oxygen vacancy in amorphous In–Ga–Zn–O (In:Ga:Zn = 2:1:2), sample of 27 electron-trapping sites, Fermi energy at the conduction band edge by HSE06 (relaxed in HSE06) (remark: a learned potential made the glass; not checked against measurements) → share of sites whose stable charge is 0 19 %